According to PBEsol, Cd$_{Ga}$ in BaMgGa [P4/nmm, #129] (site fraction 1/8) has a density of states N(E) averaged over approximately E$_F$ ± 0.4 eV of 0.746 states/eV per atom.

According to HSE06, a (110) film of LaCN2F (about 13 Å thick (on the ordered crystal's own axes), with Cl for the outermost F) has a theoretical electronic band gap of 4.10 eV.

At the PBEsol level, V$_{K}^{0}$ (site 1 of 2) in K$_2$TiWN$_4$ [I-4, #82] (40-atom supercell, elemental reference states) shows an energy of formation of 2.74 eV.

At the mBEEF level, the (100) surface of Sc2Ga3AlN6 [C2/m] (4.5 Å film) shows a theoretical lowest direct band-gap energy E$_{dir}$ of 0.391 eV.

At the PET-MAD-S 1.6 (machine-learned potential) level, a (101)-oriented Sr$_2$SbBr surface [I4$_1$/amd, #141] (11.6 Å thick layer) shows an E$_{surf}$ of 0.38 J/m2.

At the r2SCAN level, Ge$_{Si}$ in YMo$_2$Si$_2$C [P4/mmm, #123] (site fraction 1/16) shows a density of states N(E) averaged over approximately E$_F$ ± 0.4 eV of 0.492 states/eV per atom.

According to rMS-RPBEl, HfTa$_2$Al$_2$ [P4/mbm, #127] has a theoretical electronic band gap of 0.00 eV.

At the r2SCAN level, Zn$_{Cd}$ in Ca$_2$CdBi$_2$ [Cmc2$_1$, #36] (site fraction 1/6) shows a substitution energy of 0.14 eV.

At the PBEsol level, Y$_3$MnAl$_3$SiGe [P-6, #174] shows an alloy formation enthalpy from the P-62m parent compounds Y$_3$MnAl$_3$Si$_2$ and Y$_3$MnAl$_3$Ge$_2$ of 0.181 meV atom⁻¹, a Voigt–Reuss–Hill shear modulus of 72.12 GPa, a polycrystalline Young's modulus (Hill) of 172.9 GPa, an ω$_{max}$(Γ) of the simulation cell of 310.4 1/cm, a Poisson's ratio ν$_H$ in the Hill approximation of 0.199 and a polycrystalline longitudinal sound velocity of 6.245 km/s.

At the r2SCAN level, Al$_4$GaN$_3$As$_2$ [P1, #1] shows an electron effective mass of 0.32 m_e.

At the PBEsol level, Te$_{Se}$ (next to 1 Ca and 5 La) in CaLa$_4$Se$_5$ [I4/m, #87] (site fraction 1/15) shows a substitution energy of 1.02 eV.

At the r2SCAN level, a (0001)-oriented TaNi$_3$ surface [P6$_3$/mmc, #194] (8.5 Å thick layer) shows a vacuum work function of 4.95 eV.